Simulation summary

body-centered cubic Nb(110) contact on orthorhombic SiSe2(010) by r2SCAN+rVV10 with HSE06 band edges (remark: this method failed a lab check: a barrier's change between two metals on one substrate) -> electron barrier 1.32 eV, hole barrier 1.34 eV
Pnma Ni2Ge(101) on C2 BaTi2O5(10-1) by r2SCAN+rVV10 with HSE06 band edges (remark: this method failed a lab check: a barrier's change between two metals on one substrate) -> electron barrier 1.22 eV, hole barrier 2.35 eV
amorphous Nb0.6Ge0.4O2.3 on 4H-SiC by r2SCAN with hybrid band edges (remark: a learned potential made the glass; this method failed a lab check: barrier for electrons) -> electron barrier 0.303 eV
tetragonal Fe2B(101) contact on rhombohedral MgCN2(01-12) by r2SCAN+rVV10 with HSE06 band edges (remark: this method failed a lab check: a barrier's change between two metals on one substrate) -> electron barrier 1.87 eV, hole barrier 3.15 eV